Formula	Symmetry	System	Method	E_f [eV per atom]	lab value
K3(SeO4)F	I4/mcm, No. 140	-	r2SCAN meta-GGA	-1.86	-
PtCuGa	Imm2, No. 44	-	r2SCAN meta-GGA	-0.38	-
KLi2Sb	R-3m, No. 166	-	r2SCAN meta-GGA	-0.69	-
TlLu2SCl5	P-1, No. 2	-	GGA-PBE	-1.97	-
Cs3MnBr5	I4/mcm, No. 140	-	r²SCAN+U	-1.82	-
Ti4Ni7In4	P-43m	-	r2SCAN meta-GGA	-0.34	-
YScPd	P-62m, No. 189	-	GGA-PBE	-0.63	-
Na2Pt3Si5	Ibam, No. 72	-	r2SCAN meta-GGA	-0.51	-
YbOBr	P4/nmm	-	r²SCAN+rVV10	-2.88	-
K2AgF4	I4/mmm, No. 139	-	r2SCAN meta-GGA	-2.11	-
RhZn2	I41/amd, No. 141	-	r2SCAN meta-GGA	-0.40	-
LiOH·H2O	P2, No. 3	-	r²SCAN+D4	-1.27	LiOH(H2O) (C2/m): formation enthalpy -788.01 kJ/mol (298.15 K)
KCuGaF6	P4mm, No. 99	-	r2SCAN meta-GGA	-2.59	-
Li2MgCl4	Fd-3m, No. 227	-	GGA-PBE	-1.85	-
NH4Cl3	R3m, No. 160	-	r²SCAN+D4	-0.55	-
Mo5P3S2	P-6m2, No. 187	-	GGA-PBE	-0.53	-
K2FeCl6	Fm-3m, No. 225	-	GGA-PBE	-1.28	-
AgInS2	Pna21	-	HSE06 hybrid DFT	-0.56	-
LiBeBO3	Cc, No. 9	-	r2SCAN meta-GGA	-2.65	-
La2ThTi2N6	I4/mmm, No. 139	no spin	r2SCAN meta-GGA	-1.83	-
AgNbSe2	P63/mmc	-	r²SCAN+D4	-0.70	-
alpha-Sr3(PO4)2	R-3m	-	GGA-PBE	-2.88	formation enthalpy -980 kcal/mol (298 K)
KBa2CuO4	I4/mmm, No. 139	-	r2SCAN meta-GGA	-1.99	-
K2CuTaS4	Fddd, No. 70	-	r2SCAN meta-GGA	-1.26	-
La3Mg4Cu2	P-62m, No. 189	-	GGA-PBE	-0.12	-
NaSr2Cu3As3	P-62m, No. 189	-	r²SCAN+rVV10	-0.73	-
HfTiAs	Pnma	-	r2SCAN meta-GGA	-0.99	-
MgAlAsSe	P3m1, No. 156	-	HSE06 hybrid DFT	-0.90	-
Rh2FeGa	I4/mmm, No. 139	-	r2SCAN meta-GGA	-0.55	-
Fe4Pt9Au3	P4/mmm, No. 123	-	r2SCAN meta-GGA	-0.20	-
Mn2Fe3Co	P4/nmm	-	r2SCAN meta-GGA	-0.06	-
Li6VCl8	Fm-3m	-	GGA-PBE	-1.72	-